{"compound": "monoclinic WSiC₂", "space_group": "Pm, #6", "method": "PET-OMAD-S (machine-learned potential)", "lowest optical phonon at the zone centre (negative if imaginary) [cm⁻¹]": 61.25}
{"compound": "rhombohedral MgCdS₂", "space_group": "R-3m, #166", "system": "biaxial ε_∥ = +1.5%, (0001) plane", "method": "DFT-PBE", "lowest optical phonon at the zone centre (negative if imaginary) [cm⁻¹]": 101.7, "mean electronic relative permittivity": 6.928, "long-wavelength refractive index (mean over directions)": 2.632}
{"compound": "tetragonal KGaF₄", "space_group": "I4/mcm, #140", "method": "SevenNet-0 (machine-learned potential)", "lowest optical phonon at the zone centre (negative if imaginary) [cm⁻¹]": -96.71}
{"compound": "orthorhombic B₃N₂P", "space_group": "Imm2, #44", "method": "DFT-PBE", "lowest optical phonon at the zone centre (negative if imaginary) [cm⁻¹]": 367.6}
{"compound": "monoclinic CdZnW₂O₈", "space_group": "P2, #3", "method": "PET-OMat-S (machine-learned potential)", "lowest optical phonon at the zone centre (negative if imaginary) [cm⁻¹]": 81.64}
{"compound": "trigonal AlGaN₂", "space_group": "P3m1, #156", "method": "PET-OMAD-S (machine-learned potential)", "lowest optical phonon at the zone centre (negative if imaginary) [cm⁻¹]": 173.7}
{"compound": "orthorhombic Al₄P₂NSb", "space_group": "Pmm2, #25", "method": "PET-OMAD-S (machine-learned potential)", "lowest optical phonon at the zone centre (negative if imaginary) [cm⁻¹]": 71.26}
{"compound": "2H-InAs", "system": "biaxial ε_∥ = +1%, (0001) plane", "method": "DFT-PBEsol", "lowest optical phonon at the zone centre (negative if imaginary) [cm⁻¹]": 38.28}
{"compound": "cubic TaPtSi", "space_group": "F-43m, #216", "method": "DFT-PBEsol", "lowest optical phonon at the zone centre (negative if imaginary) [cm⁻¹]": 169.5}
{"compound": "TaW3Si8", "space_group": "Pmmm", "method": "SevenNet-l3i5 (machine-learned potential)", "lowest optical phonon at the zone centre (negative if imaginary) [cm⁻¹]": 103.6}
{"compound": "fluorite-type BaCl₂", "system": "+0.75% uniaxial strain parallel to [001]", "method": "DFT-PBE", "lowest optical phonon at the zone centre (negative if imaginary) [cm⁻¹]": 113.8, "mean electronic relative permittivity": 2.885, "long-wavelength refractive index (mean over directions)": 1.699, "birefringence (extraordinary less ordinary index)": 0.003, "experiment": "unstrained BaCl2 (α, Pnma): refractive index 1.73 (at 589 nm)"}
{"compound": "HfGe4SiN8", "space_group": "C2/m", "method": "PET-OMat-S (machine-learned potential)", "lowest optical phonon at the zone centre (negative if imaginary) [cm⁻¹]": 79.47}
{"compound": "tetragonal LiBr₂F", "space_group": "P4/mmm, #123", "method": "revTPSS", "remark": "doubtful", "lowest optical phonon at the zone centre (negative if imaginary) [cm⁻¹]": -763.6}
{"compound": "trigonal Al₂AsSb", "space_group": "P3m1, #156", "method": "PBEsol+D3", "lowest optical phonon at the zone centre (negative if imaginary) [cm⁻¹]": 52.95}
{"compound": "CdZnS2", "space_group": "P3m1", "system": "+4.5% biaxial strain in the (0001) plane", "method": "DFT-PBE", "lowest optical phonon at the zone centre (negative if imaginary) [cm⁻¹]": 39.60}
{"compound": "monoclinic TaNbV₂O₁₀", "space_group": "Pm, #6", "system": "biaxial ε_∥ = -2.4%, (100) plane", "method": "DFT-PBEsol", "lowest optical phonon at the zone centre (negative if imaginary) [cm⁻¹]": 29.82, "mean electronic relative permittivity": 5.372, "long-wavelength refractive index (mean over directions)": 2.318}